First-principles data

1. MgTaRh2 (I4/mmm), (100) surface, 4.2 Å film: GGA-PBEsol surface energy 1.92 J/m2
2. Rh4InSn6 (I-42m), (001) surface, 4.8 Å film: HSE (remark: doubtful: it includes the strain energy of another functional's geometry) surface energy 1.14 J/m2
3. As2Rh(001) slab (P2_1/c), 5.6 Å slab: MS2 (remark: doubtful: it includes the strain energy of another functional's geometry) surface energy 1.21 J/m2
4. AgMg2Y(110) slab (F-43m), 12.4 Å slab: r²SCAN surface energy 0.97 J/m2
5. Mg3HfTi2N6 (C2/m), (010) surface, 4.6 Å film: optB88-vdW (remark: doubtful: it includes the strain energy of another functional's geometry) surface energy 3.09 J/m2
6. CHfN2Nb2(100) slab (I4mm), 9.4 Å slab: HSE (remark: doubtful: it includes the strain energy of another functional's geometry) surface energy 2.86 J/m2
7. AuHfN(010) slab (Pmmn), 10.1 Å slab: GGA-PBEsol surface energy 1.64 J/m2
8. Hf3ZrN3 (R3m), (11-20) surface, 6.4 Å film: GGA-PBEsol surface energy 2.62 J/m2